DFT results

The (110) face of Cu3Si in Pm-3m (terminated by a half-occupied layer of Cu over CuSi) was studied in r2SCAN meta-GGA, where its work function equals 4.54 eV. Within r²SCAN+U, a random solid solution of V0.25Sn0.75O2 in P42/mnm is found to have a volume of 11.5 Å³/atom. A vacancy on the Sb sublattice (V_Sb) in SbO(AsO4) in P212121 was studied in r²SCAN with HSE06 band edges, where its unpaired electrons (charge +3) equals 2, its unpaired electrons (charge +2) equals 1, its unpaired electrons (charge +1) equals 0.00, its unpaired electrons (charge 0) equals 1, its unpaired electrons (charge -1) equals 0.00 and its unpaired electrons (charge -2) equals 1. Within HSE06 hybrid DFT, the (211) face of zincblende BeS (terminated by a half-occupied layer of BeS over BeS, from the bulk band edges) is found to have an electron affinity of 2.67 eV. A vacancy on the Te sublattice (V_Te) in MgZnTe2 in I-42d was studied in r²SCAN+rVV10 with HSE06 band edges (remark: further charges may be stable), where its emission width at 300 K (electron capture at charge +2) equals 0.50 eV. Within r2SCAN meta-GGA, the (100) face of RuPSe in P21/c (terminated by Se over Ru) is found to have an outer atoms move out from slab middle (Se) of 0.04 Å. Within r²SCAN with HSE06 band edges, F on O's site in tetragonal BaO2 in I4/mmm (remark: further charges may be stable) is found to have an emission width at 300 K (electron capture at charge 0) of 0.80 eV. The (001) surface of TmTaO4 in P2/c (ending in half a plane of O over half a plane of O and O, from the bulk band edges) was studied in HSE06 hybrid DFT (remark: 4f levels left out), where its ionization potential equals 8.84 eV. The Ge–Ge complex (Ge_Y–Ge_Y) in bixbyite Y2O3 was studied in PBE0, where its metastable transition level above valence band (-2/-3) equals 5.61 eV. Within r2SCAN meta-GGA, migration of the Sn_Ni–V_Ni pair in fcc Ni is found to have a migration barrier (in all three dimensions) of 1.39 eV, a top of the highest hop in which the guest moves of 0.70 eV, an activation energy of diffusion of 2.49 eV, a vacancy formation energy of 1.52 eV and a solute-vacancy binding energy (positive if they attract) of 0.42 eV. As measured, Ni (Fm-3m) has an activation energy of diffusion of 65.5 kcal/mol (polycrystal, for Sn, tracer). The (100) face of LaCo4B4 in P42/n (terminated by La over Co) was studied in r2SCAN meta-GGA, where its work function equals 2.08 eV. Within HSE06 hybrid DFT, a vacancy on the H sublattice (V_H) in Be(H2PO2)2 in P41212 is found to have a transition level above valence band (+1/-1) of 4.05 eV and a transition level below conduction band (+1/-1) of 3.46 eV.